- Ta3W5C3N5 [Pm], neutral N vacancy (site 3 of 5), 32-atom cell: TM density of states within about 0.4 eV of the Fermi level 0.420 states/eV per atom
- orthorhombic Ir2Si2Y [Cmme], Zr dopant on an Y site (Zr_Y), substitution level 1/6: optB88-vdW density of states within about 0.4 eV of the Fermi level 0.454 states/eV per atom
- A15 IrMo3, Ta dopant on a Mo site (Ta_Mo), doped with 8.33% tantalum: r2SCAN density of states within about 0.4 eV of the Fermi level 1.026 states/eV per atom
- A15-type GeV3, neutral vacancy on the Ge sublattice (v_Ge), 32-atom host supercell: OFR2 density of states within about 0.4 eV of the Fermi level 1.300 states/eV per atom
- orthorhombic AsMo2P [Pmc21]: HSEsol density of states within about 0.4 eV of the Fermi level 0.383 states/eV per atom, energy of mixing from MoAs and MoP in the Pnma structure 23.46 meV/atom
- hexagonal AlNTi2 [P63/mmc], H dopant on a N site (H_N), substitution level 1/8: MGGAC density of states within about 0.4 eV of the Fermi level 0.473 states/eV per atom
- tetragonal As2Pd7Te2Zn [I4/mmm], Al dopant on an As site (Al_As), substitution level 1/4: PBEsol density of states within about 0.4 eV of the Fermi level 0.473 states/eV per atom
- SnGe3 [I-42d], neutral Sn vacancy, 32-atom cell: r²SCAN+SOC density of states within about 0.4 eV of the Fermi level 0.191 states/eV per atom
- tetragonal Al4Au3SbSr2 [P-4m2]: r2SCAN density of states within about 0.4 eV of the Fermi level 0.401 states/eV per atom
- tetragonal Cr2N2TiW [P4mm]: PBEsol density of states within about 0.4 eV of the Fermi level 0.428 states/eV per atom
- tetragonal Ge3InLa2Pd4 [P-4m2]: BLYP density of states within about 0.4 eV of the Fermi level 0.601 states/eV per atom
- tetragonal AlMn [P4/mmm]: r2SCAN density of states within about 0.4 eV of the Fermi level 0.505 states/eV per atom, spin polarisation near the Fermi level -44.48 %, largest spin moment on one atom 2.640 μB; vs expt.: AlMn (τ, P4/mmm): ordered moment = 1.94 μB (for Mn)